Crystal  System  Method  Remark  ¹⁷O C_Q [MHz]
InGaZnO4 in the amorphous state  O atom (bonded to 1 In, 1 Ga and 1 Zn; 3.05 Å from the defect) at interstitial H (charge +1; as a hydroxyl; nearest metals Ga at 2.3 Å, Zn at 2.4 Å, Zn at 2.6 Å, In at 2.8 Å and In at 2.8 Å)  LAK on r2SCAN geometries  such values missed their lab check; a learned potential made the glass; includes a lasting rearrangement of the glass  5.47